Task: estimate the LDA result for Sr2Au2CoO2Se2 [I4/mmm].
Answer: net spin moment 0.25 Bohr magnetons per atom

Task: estimate the PBEsol result for Co4Rh5Zn [P4/mmm].
Answer: net spin moment 0.77 Bohr magnetons per atom

Q: What does TM give for Na2MnF6 [P-31m] (ferromagnetic configuration)?
A: The net spin moment is 0.33 Bohr magnetons per atom.

Q: What does PBEsol give for Ag2Cr3NbS8 [R-3m] (spins up-up-down)?
A: The net spin moment is 0.21 Bohr magnetons per atom.

Q: What does LDA give for HfFe5 [F-43m] (biaxial ε∥ = +2%, (001) plane)?
A: The net spin moment is 1.55 Bohr magnetons per atom.

Q: What does HSE06 give for MnFe2SiGe [Pmm2]?
A: The net spin moment is 1.75 Bohr magnetons per atom.

Task: estimate the HSE06 result for Co [Fm-3m] (uniaxial strain ∥ [001]: -2%).
Answer: net spin moment 1.83 Bohr magnetons per atom
Experiment gives unstrained Co (fcc, Fm-3m) a saturation moment per atom of 1.7 μB (bulk phase value).

Task: estimate the PBEsol+SOC result for MnTeS2 [R-3m] (biaxial ε∥ = -2%, (0001) plane).
Answer: net spin moment 0.50 Bohr magnetons per atom